DFT results

crystal; symmetry; case; theory; remark; result
ZrV2O7; Pa-3; point defect W_{Zr}, 1 in 4; LDA; doubtful: it includes the strain energy of another functional's geometry; ΔE_sub 3.94 eV
LiCl; P42/mnm; (001) surface, 11.8 Å film; r²SCAN+D4; -; ionization potential (IP) 7.70 eV